Computed values

Q: What does PBEsol give for wurtzite AlN with B on 8.33% of the cation sites ((0001) film at -1% biaxial strain, one quasi-random Al44B4N48 cell, uniform polarization reversal through the layered hexagonal structure) (remark: not checked against measurements)?
A: The activation barrier for ferroelectric switching is 435.7 meV per formula unit and the relative energy of the reversed state (initial state = 0, dopants not redistributed) is 0.0 meV per formula unit.

Task: estimate the HSE06 on r²SCAN+rVV10 geometries result for wurtzite AlN with Lu on 16.7% of the cation sites ((0001) film at -1% biaxial strain, one quasi-random Al40Lu8N48 cell, uniform polarization reversal through the layered hexagonal structure) (remark: not checked against measurements).
Answer: activation barrier for ferroelectric switching 460.2 meV per formula unit